DFT results

Compound & System & Functional & Remark & Binding energy to the surface (negative if bound) [eV] \\
\hline
CoCp(CO)2 adsorbed on α-quartz SiO2(0001) with 9.7 geminal silanols per nm² & molecularly adsorbed at 0.70 per nm² & RPBE-D3//r2SCAN+rVV10 & the same calculation in r2SCAN+rVV10 missed its lab check & -0.45 \\